LDA predicts that a neutral Te vacancy (site 2 of 3) in Y₆GaTe₅ (yttrium gallium telluride) (space group C2/m, No. 12) (36 atoms/cell) has a DOS within ~0.4 eV of E_F of 0.482 states/eV per atom.

HSE gives neutral Au on the In site (next to 1 Ag, 1 Au, 3 In and 4 Ni) in intermetallic Ni₄AuAgIn₆ (space group P2/m, No. 10) (36 atoms/cell) a DOS within ~0.4 eV of E_F of 0.370 states/eV per atom.